{"compound": "monoclinic Si3Ge4", "space_group": "C2/m", "system": "under 1 GPa pressure", "method": "SCAN", "hole effective mass (harmonic mean over directions) [m0]": 0.152}